First-principles data

LuCo3P2 (Pmmn) / r2SCAN meta-GGA / net magnetic moment μ 0.18 μB/atom
Ni15Te12O34Cl10 (P-1) / r2SCAN+U / net magnetic moment μ 0.03 μB/atom